{"compound": "α-AlF3(01-12) at its fivefold site", "system": "ligand transfer F* + SiCl4 → Cl* + SiFCl3, which hands Cl to a top Al atom (originally bonded to 5 F; already with 1 Cl in place of as many F), 1.92 nm² cell", "method": "HSE06-D3(BJ)//r²SCAN+rVV10", "remark": "not checked against measurements; other bonds change too", "ΔE_rxn (separated reactants → adsorbed products, before desorption) [eV]": -0.12}
{"compound": "HCl-mediated splitting of the Sn–O bond in the SnF3-OSi(OH)3 cluster model of tin silicate in aqueous media", "system": "3 further explicit waters, etchant at 1 mol/L, its parts already together, a path on which the metal first binds the new group", "method": "LC-ωPBE-D3(BJ)/SMD//B3LYP-D4", "remark": "this method missed its lab check; the change with temperature is unreliable; the metal has fewer neighbors than in many solids, so may react far more easily than its film; the metal may hold too few waters; ωB97M-V's barriers on metals are below measured ones; forms with a further bridge, which can be much lower, were left out", "log10 of the Eyring rate constant per bond (s⁻¹) at 80 °C and 1 M preassociated etchant": 5.6}
{"compound": "bare Ir(111) slab", "system": "Nb atom (bonded to 5 Cl, and to 3 Ir of the surface) of intact adsorbed NbCl5, coverage 0.98 per nm²", "method": "RPBE ΔSCF on r²SCAN+rVV10 geometries", "remark": "its lab check passed, but had no case like this; its calibration, in a metal, may not carry over; less sure for a transition metal in a compound", "Nb 3d5/2 BE (vs. EF, one-point calibration to experiment) [eV]": 204.59}
{"compound": "amorphous mixed oxide of indium, gallium and zinc in the atomic proportions 3:2:1", "system": "O atom (neighbours Ga at 1.85 Å (which has 4 O), In at 2.16 Å (6 O), Ga at 2.19 Å (5 O), In at 2.42 Å (6 O)), defect-free, quenched sample 6, 1 eV broadening, energy scale calibrated to ZnO's measured peak", "method": "LAK with a full core hole on r²SCAN geometries", "remark": "not checked against measurements; a learned potential made the glass", "O K-edge absorption cross section at the 1st of 2 peaks [Mb]": 1.15, "cross section at the 2nd of 2 maxima in the O K-edge NEXAFS [Mb]": 0.71}
{"compound": "indium monophosphide (InP)", "system": "V_{P}-mediated N_{P} diffusion, path: the lowest for long-range travel, charge -1", "method": "r2SCAN", "remark": "a rival form or path lies close; this method missed its lab check", "energy barrier to migration with the cell volume changed hydrostatically by -1.5% [eV]": 2.054, "energy barrier to migration with the cell volume changed hydrostatically by +1.5% [eV]": 1.937, "Em under [110] uniaxial stress at -1% strain (most favourable orientation) [eV]": 2.003, "Em under [110] uniaxial stress at +1% strain (most favourable orientation) [eV]": 1.935}
{"compound": "4H-carborundum", "system": "Ir in an interstitial position (Ir_{i}), 4H polytype, charge 0, spin 1/2, about C1 symmetry, nucleus: Si with 3 C at 1.81 to 2.03 Å and 1 Ir at 2.14 Å, 2.87 Å from the atom with the most spin", "method": "HSE06", "local spin population from Voronoi analysis [electrons]": 0.023, "s-projected spin magnetization within the atom's PAW sphere [electrons]": 0.007, "net p-electron spin within the atom's projector augmented-wave sphere [electrons]": 0.008, "d-orbital spin population in the atom's PAW sphere [electrons]": 0.001}
{"compound": "aluminium nitride (AlN)", "system": "substitutional Ti on the Al site next to substitutional Li on the Al site (Ti_{Al}–Li_{Al}), charge 0, spin 1/2, about Cs symmetry, nucleus: Al with 4 N at 1.87 to 1.90 Å, 1.89 Å from the atom with the most spin", "method": "DD-PBE0 on HSE06 geometries", "²⁷Al quadrupolar coupling constant [MHz]": 4.52, "local spin population from Voronoi analysis [electrons]": -0.001}
{"compound": "complex of Ir(C2H5)(CO)3 with Al(C2H5)2Cl formed when IrCl(CO)3 and Al(C2H5)3 exchange ligands in the gas phase", "system": "singlet", "method": "ωB97X-D3(BJ)", "Ir-Cl bond length (bond that breaks during the reaction) [Å]": 3.62, "MBO(Ir–Cl) for the bond broken during the reaction": 0.03, "Al-C bond length (bond that breaks during the reaction) [Å]": 3.59, "MBO(Al–C) for the bond broken during the reaction": 0.00, "separation of the iridium and carbon atoms between which the reaction forms a bond [Å]": 2.13, "Ir-C Mayer bond order (bond formed by the reaction)": 0.81}
{"compound": "amorphous indium gallium tin oxide (In:Ga:Sn = 1:1:1 in atomic ratio) with interstitial hydrogen", "system": "mean over sites", "method": "DD-PBE0 + transition-state theory with r²SCAN prefactors", "remark": "a learned potential made the glass; not checked against measurements", "log10 proton hopping rate [s⁻¹], lowest-Ea jump to a neighboring O, charge +1, 100 °C": 2.9, "log10 proton hopping rate [s⁻¹], lowest-Ea jump to a neighboring O, charge +1, 250 °C": 5.8, "log10 proton hopping rate [s⁻¹], lowest-Ea jump to a neighboring O, charge +1, 400 °C": 7.4}
{"compound": "chlorinated α-Al2O3(0001), with 5.1 terminal Cl and 5.1 bridging OH per nm²", "system": "surface O atom (bonded to 3 Al, and to Si of the adsorbate; 2.8 Å below the adsorbate-free surface's top heavy atom; one of 2 alike) beside the adsorbed product of the step O-H* + SiH2(NEt2)2 → O-SiH2(NEt2)* + HNEt2, coverage 0.73 per nm²", "method": "PBEsol ΔSCF on r²SCAN+rVV10 geometries", "remark": "its lab check passed, but had no case like this; the product may have lower forms", "binding energy Eb of the oxygen 1s level with respect to the vacuum level of the surface without adsorbates (calibrated to one measured line) [eV]": 538.40, "XPS chemical shift of O 1s from the substrate component [eV]": 0.35}
{"compound": "Ba-deficient perovskite BaZrO3 with 1 Ba-site vacancy and 2 Ba-site Y per 8 f.u.", "system": "lowest arrangement found, stress-free, space group Pmm2", "method": "DD-PBE0 on r²SCAN+rVV10 geometries", "remark": "not checked against measurements", "calculated band gap Eg [eV]": 5.43}
{"compound": "N2H4* dissociation to NH2NH* and H* on the PhEt-covered Ru(10-15) surface (1.8 PhEt/nm²)", "system": "1.69 nm² cell, PhEt: ethylbenzene", "method": "r²SCAN+rVV10//rev-vdW-DF2", "remark": "the same calculation in rev-vdW-DF2 missed its lab check on clean surfaces' barriers; any barrier to entering the layer is left out", "transition-state level on the energy profile, with the gas-phase reactant as zero [eV]": -0.84}
{"compound": "α-quartz SiO2(0001) slab carrying 9.7 geminal silanols per nm², onto which 5.6 HCl per nm² were placed", "system": "one impact of a neutral 25 eV Ar atom, incident along the normal, on a line that passes 1.41 Å from Cl 2.6 Å above the top and 1.92 Å from H 2.7 Å above the top, slab at 0 K", "method": "PBEsol on r²SCAN geometries", "remark": "not checked against measurements; a longer run might end differently; one trajectory, not a mean; too near zero to tell its sign", "post-impact energy of the relaxed slab and all species leaving it, kinetic energy excluded, with respect to the original slab and the isolated projectile [eV]": 0.51}
{"compound": "amorphous GeSe2", "system": "reaction Ge-Se + H2O → Ge-OH + H-Se of one molecule with one Ge-Se bond, at one 2.34 Å bond picked for a low transition state, with the attacked Ge bonded to 4 Se, and the leaving Se to 2 Ge at an angle of 103° to the bond", "method": "r²SCAN on r²SCAN+rVV10 geometries", "remark": "not checked against measurements; a learned potential made the glass", "pre-reactive complex energy relative to the separated reactants (free molecule and empty glass) [eV]": 0.20}
{"compound": "ordered InAs0.25P0.75", "space_group": "P-43m", "system": "Pd in an interstitial position (Pd_{i}), an ordered alloy", "method": "r²SCAN+rVV10 with HSE06 band edges", "remark": "a lower state may be missing; unreliable, as a larger cell changes the relaxation energy greatly", "Franck–Condon relaxation energy on electron trapping by the +1 charge state [eV]": 0.15, "mean phonon energy ħω for electron capture at q = +1 [meV]": 26}
{"compound": "bare wurtzite ZnO(10-10)", "system": "ordered monolayer of the phosphonic acid C6H6F9O3P (R-PO(OH)2 → RPO3H* + H*, R = 1H,1H,2H,2H-perfluorohexyl, H* on a surface anion), 2.39 molecules per nm², 2 per cell", "method": "BEEF-vdW on rev-vdW-DF2 geometries", "remark": "this kind of calculation missed its lab check; such changes were mostly too negative", "ΔΦ (vacuum level shift, no band bending) [eV]": 0.99}
{"compound": "the product complex of the gas-phase ligand exchange TaH(CH3O)4 + AlH3 → TaH2(CH3O)3 + AlH2(CH3O)", "system": "singlet", "method": "r²SCAN-D4//ωB97X-D3(BJ)", "remark": "not checked against measurements", "relative enthalpy ΔH at 298 K (isolated reactants taken as zero) [kJ/mol]": -158.7}
{"compound": "wolfram (W)", "space_group": "Im-3m", "system": "step along [01-1] (that of faces tilted towards (111)) on the (211) surface, unreconstructed, one layer high, from the vicinal (855) surface with terraces 11.8 Å wide, mean over the W atoms with 8 neighbours within 3.28 Å", "method": "PBEsol", "displacement Δz from the ideal bulk site along the outward normal of the vicinal surface [Å]": -0.17, "mean bond strain with respect to the bulk crystal [%]": -2.9, "centre of the occupied d band (εd − EF) [eV]": -2.25}
{"compound": "orthorhombic Hf0.5Zr0.5O2 thin film between (111)-oriented TiN electrodes", "system": "O atom (bonded to 2 Hf at 2.03 to 2.05 Å and 1 Zr at 2.23 Å; 2.8 Å from the defect's centre; 4.2 Å into the orthorhombic Hf0.5Zr0.5O2 from the electrode's outer plane that the polarization points towards) at Al on Zr's site (2.8 Å into the orthorhombic Hf0.5Zr0.5O2 from the electrode's outer plane that the polarization points towards) in a stack", "method": "r2SCAN", "remark": "one small model of the interface; the stack's own moments are left out", "O Bader charge (ground state) [e]": -1.36, "electron gain on the core-hole atom in bands within about 1 eV of the Fermi level": 0.00}
{"compound": "GeAsSe", "space_group": "Pnna", "system": "Mn in an interstitial position (Mn_{i})", "method": "r²SCAN+rVV10 with HSE06 band edges", "remark": "a lower state may be missing; a charge may not be stable", "zero-phonon energy for hole capture at a centre of charge +1 [eV]": 1.53, "reorganization energy for hole capture by the q = +1 defect [eV]": 0.86, "avg. phonon energy (h⁺ capture at q = +1) [meV]": 15, "S (Huang–Rhys, lower bound) for h⁺ capture at q = +1": 57.9, "classical NMP hole-capture barrier (initial charge state +1) [eV]": 0.13, "emission linewidth at 300 K for hole capture by the +1 charge state [eV]": 0.50}
{"compound": "In replacing Hf near the interface of an amorphous HfO2 layer on amorphous In2O3", "system": "1.3 Å into the amorphous HfO2 from interface 1, at a site bonded to 6 O", "method": "TASK", "remark": "one site in one model; involves a charge at which the stack's own anions bond to each other; not converged with the cell's size; the same calculation in HSE06 missed its lab check", "(+1/-1) charge transition level above the VBM of amorphous In2O3 [eV]": 0.62}
{"compound": "amorphous Ga-Zn oxide (Ga:Zn = 5:1)", "system": "Ga atom (bonded to 4 O; 2.43 Å from the defect) at interstitial H (charge +1; as a hydroxyl; nearest metals Ga at 2.4 Å, Ga at 2.5 Å, Ga at 2.9 Å, Ga at 3.0 Å and Ga at 3.0 Å)", "method": "r2SCAN", "remark": "not checked against measurements; a learned potential made the glass; without the cell's charged background, about 0.2 eV higher per unit of positive charge; with the core hole its sign may differ", "initial-state Ga 1s core-level binding energy shift relative to the Ga average in the defect-free film [eV]": 0.05, "Ga 1s binding energy shift without final-state effects, relative to the same atom in the absence of the defect [eV]": 0.33}
{"compound": "(0001) surface of cobalt carrying 1.2 F per nm² on the terrace", "system": "etch step *CoF + *F → CoF2(g) (the Co is an adatom, and takes F from the terrace), 0.84 nm² cell", "method": "r²SCAN+rVV10", "remark": "not checked against measurements; the open-shell product is less sure", "E_des (from the most stable adsorbed form found) [eV]": 2.69}
{"compound": "a-Si3N4 with NH2 and NH surface densities of 4.3 and 4.3 nm⁻²", "system": "band of the scissor of NH2 bonded to Si (2 modes per cell) at the reacting site after the step N-H* + Hf(NMe2)4 → N-Hf(NMe2)3* + HNMe2, 1.2 nm² cell", "method": "r²SCAN+rVV10", "remark": "not checked against measurements; one small patch, and a learned potential made the glass; the product may have lower forms", "infrared intensity per cell for polarization perpendicular to the surface [km/mol]": 17}